At the rev-vdW-DF2//r2SCAN+rVV10 level, MoCl5 adsorbed on a full inhibitor layer of C6H6 (bound by C6H6 → C6H5* + ½ H2; 2.6 per nm²), less one molecule per cell, on clean Mo(110) surface (1.54 nm² cell) (remark: not checked against measurements; its electronic state is in doubt) shows a molecular adsorption energy (negative if bound) of -6.01 eV. At the rev-vdW-DF2//r2SCAN+rVV10 level, MoO2Cl2 adsorbed on a full inhibitor layer of acetic acid (bound by AcOH + OH* → C2H3O2* + H2O; 6.7 per nm²) on amorphous HfO2 with 6.7 OH per nm² (1.19 nm² cell) (remark: not checked against measurements; one patch of a glass that a learned potential made) shows a molecular adsorption energy (negative if bound) of -0.92 eV. At the rev-vdW-DF2//r2SCAN+rVV10 level, tetrakis(dimethylamido)hafnium adsorbed on a full inhibitor layer of ethanol (bound by EtOH + OH* → C2H5O* + H2O; 4.7 per nm²), less one molecule per cell, on amorphous Ta2O5 with 4.7×10¹⁴ OH/cm² (1.27 nm² cell) (remark: not checked against measurements; one patch of a glass that a learned potential made; the slab has a lower form) shows a molecular adsorption energy (negative if bound) of -1.57 eV. At the r2SCAN+rVV10 level, MoO2Cl2 adsorbed on a full inhibitor layer of butylphosphonic acid (bound by BuPO3H2 + OH* → PC4H10O3* + H2O; 3.4 per nm²), less one molecule per cell, on amorphous SiO2 with 4.1×10¹⁴ OH/cm² (1.45 nm² cell) (remark: not checked against measurements; one patch of a glass that a learned potential made; the slab has a lower form) shows a molecular adsorption energy (negative if bound) of -1.24 eV.